Computed values

We ran r2SCAN+rVV10 on r2SCAN geometries on one impact of a neutral 25 eV Cl atom on initially bare Si(100), with buckled dimers (p(2×2)), after adding 13.5 F per nm² (incident along the normal, aimed at a point 0.1 Å from the highest Si atom, on a line that passes 1.30 Å from F 0.8 Å above the top and 1.50 Å from F 0.6 Å above the top, slab at 0 K) (remark: not checked against measurements; one trajectory, not a mean) and found that its irreversible energy change: relaxed slab with the Cl and all ejecta at rest, over the untouched slab and the free projectile is 0.02 eV.

When one impact of a neutral 25 eV Ar atom on α-quartz (SiO2) (0001) with 9.7 geminal silanols per nm² and 5.6 per nm² of added HF (along the surface normal, aiming point 0.1 Å from the uppermost Si atom, trajectory missing O 3.1 Å above the top by 0.63 Å and H 2.6 Å above the top by 0.63 Å, 0 K slab) is calculated with r2SCAN+rVV10 on r2SCAN geometries (remark: not checked against measurements; a longer run might end differently; one trajectory, not a mean), the lasting change in total energy on going from the undisturbed target and free incident particle to the relaxed target plus any departed particles at rest is 2.40 eV.